Simulation summary

α-quartz germanium(IV) oxide, N-N pair (N(O)–N(O)), q = +1, point group C1; HSE06 at r²SCAN's lattice; N–N bond length at the defect 1.357 Å